Calculated properties

a-Ni<sub>2</sub>Si, melt-quench model by DFT-PBEsol (remark: a learned potential made the glass) => d<sub>min</sub>(Si–Si) 2.41 Å, Si–Ni distance of closest approach 2.15 Å, d<sub>min</sub>(Ni–Ni) 2.32 Å
W5Si3 in I4/mcm, randomly placed Si atoms on W sites, 6.2 per 100 lattice sites, or 10% of the W sites by DFT-PBEsol => minimum Si–Si nearest-neighbor distance 2.34 Å, closest Si···W contact 2.35 Å, minimum W–W nearest-neighbor distance 2.43 Å
RhSi (rhodium silicide) in Pnma, No. 62, randomly placed Si vacancies, 12% of Si sites, equivalent to 6.0 per 100 total lattice sites by DFT-PBEsol (remark: a cell changed shape, which a film might not allow) => minimum Si–Si nearest-neighbor distance 2.57 Å, closest Si···Rh contact 2.31 Å, minimum Rh–Rh nearest-neighbor distance 2.65 Å